First-principles data

Compound & Space group & Theory & Result \\
\hline
tetragonal Pd$_{6}$SbTe$_{2}$ & No. 107 & PET-MAD-S 1.6 (machine-learned potential) & heat of formation -0.39 eV/atom \\
Nb2RuAg3 & P63/mmc & PBEsol & computed bandgap energy 0.00 eV \\